Task: estimate the DFT-PBE result for a 2D slab of Se2Te2TiV (biaxial in-plane strain ε = -2%).
Answer: net moment 0.20 μB/atom

Q: What does r2SCAN+SOC give for Cd4Se3Te in P3m1 (-3% uniaxial strain along [0001])?
A: The computed band gap is 0.45 eV.

Task: estimate the DFT-PBE result for Co3Ir4Ru in No. 3.
Answer: density of states within about 0.2 eV of the Fermi level 1.373 states/eV per atom, spin polarisation near the Fermi level -1.05 % and largest spin moment on one atom 1.452 μB

Task: estimate the DFT-PBE result for C8Si7Sn in No. 160 (-1.5% [0001] uniaxial strain).
Answer: lattice constant a 3.164 Å, lattice constant c 61.23 Å, density 3.861 g/cm³, mean distance to the nearest neighbour 1.884 Å, shortest distance from Si to its first shell of neighbours 1.831 Å and longest distance from Si to its first shell of neighbours 1.925 Å

Q: What does SevenNet-l3i5 (machine-learned potential) give for CSiTaZr in No. 160?
A: The shear modulus (Hill average) is 80.62 GPa, the Young's modulus (Hill average) is 209.4 GPa, the elastic constant C11 is 273.8 GPa, the elastic constant C12 is 100.8 GPa, the elastic constant C13 is 134.7 GPa and the elastic constant C33 is 275.0 GPa.

Q: What does CHGNet 0.3.0 (machine-learned potential) give for O5SiW in No. 107 (remark: without LO-TO splitting)?
A: The top optical phonon is 1198 cm-1.

Task: estimate the DFT-PBE result for Ga2NP in P3m1 (-4.5% biaxial strain in the (0001) plane, other dimensions held).
Answer: computed band gap 0.00 eV

Task: estimate the DFT-PBE result for B2 HfOs.
Answer: density of states within about 0.2 eV of the Fermi level 0.171 states/eV per atom

Q: What does PBE+D3(BJ) give for BrPW in No. 187?
A: The density is 9.192 g/cm³, the mean distance to the nearest neighbour is 2.546 Å, the lattice constant a is 3.166 Å, the lattice constant c is 12.27 Å and the mean distance from the P site to its 3 nearest neighbours is 2.445 Å.

Q: What does DFT-r2SCAN give for Ag3Cu3Sn2 in No. 25 ((100)-plane biaxial strain: -0.75%)?
A: The computed band gap is 0.00 eV.

Task: estimate the MACE-MPA-0 (machine-learned potential) result for ScTaN2 in P63/mmc (+0.75% shear strain between [11-20] and [0001]).
Answer: energy relative to the unstrained cell 0.356 meV/atom and shear stress 1.400 GPa

Q: What does DFT-PBE give for LiO in No. 189?
A: The static permittivity is 9.6.

Q: What does DFT-PBEsol give for Ba2NbO6Zr in No. 225?
A: The bulk modulus is 171 GPa.

Task: estimate the DFT-PBE result for NiPdSi2 in No. 31.
Answer: volume 13.7 Å³/atom

Task: estimate the DFT-PBEsol result for C2HfTa in No. 123.
Answer: volume 11.6 Å³/atom

Q: What does MACE-MPA-0 (machine-learned potential) give for Nb3O8Ru in No. 71?
A: The bulk modulus is 223 GPa.

Task: estimate the DFT-PBE result for C5Ti8 in No. 166 (external pressure of 8 GPa).
Answer: density of states within about 0.4 eV of the Fermi level 0.491 states/eV per atom

Q: What does DFT-PBE give for BiGeSbSe4 in No. 119 (remark: without LO-TO splitting)?
A: The top optical phonon is 130 cm-1.

Q: What does PET-OMat-S (machine-learned potential) give for LaInAs in I41md?
A: The bulk modulus is 43 GPa.

Q: What does vdW-DF-C09 give for Heusler TiNi2Ga in Fm-3m?
A: The computed band gap is 0.00 eV.

Task: estimate the PET-OMAD-S (machine-learned potential) result for C5Si3 in P3m1.
Answer: energy of formation 0.48 eV/atom

Q: What does AM05 give for LuO4Ta in No. 4 (remark: doubtful)?
A: The hole mass (harmonic mean over directions) is 3.887 m_e.

Task: estimate the DFT-r2SCAN result for BaCl6Sr2 in No. 174 ((0001)-plane biaxial strain: -1.5%).
Answer: mean electron mass 0.59 m_e

Q: What does DFT (LDA) give for TiWCo3Al3 in R-3m?
A: The density of states within about 0.2 eV of the Fermi level is 0.802 states/eV per atom, the spin polarisation near the Fermi level is 18.68 % and the largest spin moment on one atom is 0.286 μB.

Task: estimate the optB88-vdW result for Li5O5Ta in No. 12 (-1.6% [100] uniaxial strain) (remark: doubtful).
Answer: hole mass (harmonic mean over directions) 1.886 m_e

Q: What does EAM (force field) give for Cu2NiPt in No. 12?
A: The bulk modulus is 179 GPa.

Q: What does DFT (LDA) give for Fe2MnNi in No. 123 (+2% [001] uniaxial strain) (remark: doubtful)?
A: The volume is 10.1 Å³/atom.

Q: What does GFN1-xTB (tight binding) give for TaRu11 in R32?
A: The shear modulus (Hill average) is 150.8 GPa, the Young's modulus (Hill average) is 371.1 GPa, the elastic constant C11 is 427.3 GPa, the elastic constant C12 is 134.0 GPa, the elastic constant C13 is 117.2 GPa and the elastic constant C33 is 472.2 GPa.

Task: estimate the DFT-PBEsol result for AlInMgO4 in No. 160.
Answer: density 4.872 g/cm³, mean distance to the nearest neighbour 1.944 Å, lattice constant a 3.285 Å, lattice constant c 25.17 Å and mean distance from the Mg site to its 4 nearest neighbours 1.968 Å

Q: What does DFT (LDA) give for CdSSeZn in No. 156 (remark: doubtful)?
A: The mean electronic relative permittivity is 7.264 and the long-wavelength refractive index (mean over directions) is 2.695.

Task: estimate the DFT (LDA) result for AsO5V in No. 2 (remark: doubtful).
Answer: mean electron mass 5.39 m_e

Task: estimate the PET-OMat-S (machine-learned potential) result for Fe2NiRu in No. 123 (remark: not the ground state).
Answer: elastic constant C44 98.14 GPa and Poisson's ratio (Hill average) 0.354